[rev-vdW-DF2] SiCl3N(CH3)2* on Si-terminated IrSi(011) (setting with b < a < c) (remark: this method missed its lab check): adsorbate binding energy (negative = attractive) = -1.07 eV, formation energy with gas-phase CH4, NH3, SiH4, HCl and H2 molecules as reference = -2.15 eV
[RPBE-D3//r²SCAN+rVV10] NH2 on low-cristobalite SiO2(101) with OSiMe3 and OH densities of 2.4 and 2.4 per nm², respectively, associative (non-dissociative) adsorption at 0.61 nm⁻² (remark: not checked against measurements; one of several forms of this termination; at best metastable, as a reacted form is lower in r2SCAN+rVV10): electronic adsorption energy ΔE_ads, exothermic negative = -0.52 eV
[RPBE//rev-vdW-DF2] H2O on Mo(110) with 10.7 preadsorbed O atoms per nm², periodic surface cell of 1.12 square nanometres (remark: the same calculation in rev-vdW-DF2 missed its lab check on clean surfaces; the layer rearranges into a lower form than its reference): adsorbate binding energy (negative = attractive) = -0.17 eV, change in adsorption energy relative to the clean surface (positive = weaker binding) = 0.12 eV
[RPBE] adsorbed H atom on the bare (110) surface of RuAl, surface coverage 1.00 /nm² (remark: the same calculation in r2SCAN+rVV10 missed its lab check): electronic adsorption energy ΔE_ads, exothermic negative = -2.83 eV, adsorption energy using one-half the total energy of free H2 as the zero = -0.54 eV